With MACE-MPA-0 (machine-learned potential), we obtain for BaCaHfZrO6 (I-4) (remark: doubtful: the cell and its end members may not have kept one structure) a mixing enthalpy with respect to I-42m BaCaZr2O6 and I-42m BaCaHf2O6 of 0.473 meV/atom.